Compound; Symmetry; Method; Surface formation energy [J m-2]
Fe₄N(1 1 2) slab; I4/mmm, #139; r2SCAN meta-GGA; 2.20